First-principles data

When BaTaNO2 (P4mm, No. 99) is calculated with PBEsol, the formation energy is -2.5 eV/atom.
When Sn4Si3Ge (Cm) is calculated with PET-MAD-S 1.6 (machine-learned potential), the formation energy is 0.1 eV/atom.
We ran OFR2 on ScRhCuZn (F-43m) and found that its formation energy is -0.5 eV/atom.
When As4Se3 (R-3m, No. 166) is calculated with vdW-DF-cx, the formation energy is -0.1 eV/atom.
We ran PBEsol on Cd2Al2O5 (Ima2, No. 46) and found that its formation energy is -2.1 eV/atom.
We ran HSE06 on WGeSi (P-62m, No. 189) and found that its formation energy is 0.4 eV/atom.
We ran r2SCAN on Nb4AlC2As (P-6m2, No. 187) and found that its formation energy is -0.7 eV/atom.
We ran PBEsol on TiNb2Sb (Ama2) and found that its formation energy is -0.4 eV/atom.
We ran r2SCAN on CsLi2Sb (R-3m) and found that its formation energy is -0.7 eV/atom.
We ran HSE06 on Cu3Ge (P63/mmc, No. 194) (remark: doubtful: it includes the strain energy of another functional's geometry) and found that its formation energy is 0.0 eV/atom.
When Pd5InGe (P4/mmm) is calculated with optB88-vdW, the formation energy is -0.5 eV/atom.
When ZnTaNO2 (I4/mcm, No. 140) is calculated with mBEEF, the formation energy is -1.5 eV/atom.
When Ni2AgGa2 (P-3m1) is calculated with HSE06, the formation energy is -0.1 eV/atom.
When half-Heusler HfIrAs is calculated with SCAN+rVV10, the formation energy is -1.1 eV/atom.
We ran PBEsol on Cr2RuIr5 (I4/mmm, No. 139) and found that its formation energy is -0.2 eV/atom.
When Ba2OsBiO6 (R-3, No. 148) is calculated with HSE06 (remark: not the ground state), the formation energy is -1.9 eV/atom.
When Ti2InGa (P4/mmm, No. 123) is calculated with MS1, the formation energy is -0.4 eV/atom.
When MgBe2As2 (P-3m1, No. 164) is calculated with PBEsol, the formation energy is -0.3 eV/atom.
When Ta3Ir (Pm-3n, No. 223) is calculated with r2SCAN, the formation energy is -0.5 eV/atom.
We ran PET-OMat-S (machine-learned potential) on Ag6S2Se (I4/mmm, No. 139) and found that its formation energy is 0.0 eV/atom.
When NaZnAs (P63/mmc, No. 194) is calculated with WC, the formation energy is -0.4 eV/atom.
When TaRhPtCu (F-43m, No. 216) is calculated with PET-OMat-S (machine-learned potential), the formation energy is -0.4 eV/atom.
When Zr3PdPt2Zn3In3 (Imm2) is calculated with r²SCAN+D3(BJ)-ATM (remark: doubtful: it includes the strain energy of another functional's geometry), the formation energy is -0.6 eV/atom.
We ran PBEsol on KMnO2 (P2/c, No. 13) and found that its formation energy is -1.7 eV/atom.